| formula | space group | system | theory | a-axis κph within one 100 nm crystallite [W m-1 K-1] | κL ∥ b (within one 100 nm grain) [W m-1 K-1] | lattice contribution to the thermal conductivity along c within one grain of size 100 nm [W m-1 K-1] |
|---|---|---|---|---|---|---|
| CrSbO₅ | C2/c, no. 15 | temp. 600 K | r2SCAN+U | 3.3 | 2.8 | 4.2 |